Task: estimate the r2SCAN+rVV10 result for an ultrathin sheet of rhombohedral GeSb2Se4 (space group R3m) (1 layer).
Answer: heat of formation -0.19 eV/atom